Calculated properties

formula & system & theory & remark & result \\
\hline
an O vacancy with added N near the interface of amorphous HfO2 on amorphous SiO2 & 2.7 Å into the amorphous HfO2 from interface 1 & HSE06 & one site in one model; includes a wider rearrangement of the stack; a lower structure may be missing; not checked against measurements & binding energy (positive if bound) relative to a free N atom (Fermi level at mid-gap of amorphous HfO2) 3.82 eV \\
defect complex of an oxygen vacancy and an added nitrogen atom near the a-HfO$_2$/a-InGaZn$_4$O$_7$ heterointerface & 0.2 Å into the a-HfO$_2$ from interface 1 & HSE06 & one site in one model; the defect moves or rebonds away from this site; a lower structure may be missing; the passivant doesn't stay bonded at the defect; a nearby site is lower; a lower state of another sort isn't counted; includes a wider rearrangement of the stack; not checked against measurements & binding energy (positive if bound) relative to a free N atom (Fermi level at the VBM of amorphous InGaZn4O7) 7.74 eV; binding energy (positive if bound) relative to a free N atom (Fermi level at mid-gap of amorphous InGaZn4O7) 4.03 eV \\
defect complex of an oxygen vacancy and an added nitrogen atom near the a-Al$_2$O$_3$/a-InGaZnO$_4$ heterointerface & 6.6 Å into the a-InGaZnO$_4$ from interface 2 & r2SCAN & one site in one model; a lower structure may be missing; includes a wider rearrangement of the stack; an unsure charge correction; its depth differs with its charge; not checked against measurements & binding energy (positive if bound) relative to a free N atom (charge +2 before and after) 1.92 eV \\
an O vacancy with added N near the interface of orthorhombic Hf0.5Zr0.5O2(100) on amorphous SiO2 & 0.7 Å into the orthorhombic Hf0.5Zr0.5O2 from interface 1 & HISS & one site in one model; a lower state of another sort isn't counted; includes a wider rearrangement of the stack; not checked against measurements & binding energy (positive if bound) relative to a free N atom (charge +2 before and after) 1.81 eV; binding energy (positive if bound) relative to a free N atom (Fermi level at mid-gap of orthorhombic Hf0.5Zr0.5O2) 2.03 eV \\